Calculated properties

C on Ga's site with added H near the interface of Si3N4 on the polar faces of GaN, 0.5 Å into the GaN from interface 1, the Ga face, (0001), of GaN against Si3N4
functional: HSE06
remark: one site in one model
net spin magnetic moment in charge state +2: 0.00 μB